{"formula": "TaPd", "sg": "P4/nmm", "xc": "PBEsol", "density of states within about 0.2 eV of the Fermi level [states/eV per atom]": 0.550, "mean Fermi velocity [10⁵ m/s]": 4.489, "shear modulus (Hill average) [GPa]": 69.61, "Young's modulus (Hill average) [GPa]": 189.5, "elastic constant C11 [GPa]": 272.6, "elastic constant C12 [GPa]": 240.6}
{"formula": "TaSn2S6", "sg": "R-3", "case": "sheared by +1.5% between the [11-20] and [0001] axes", "xc": "LDA", "density of states within about 0.2 eV of the Fermi level [states/eV per atom]": 0.231}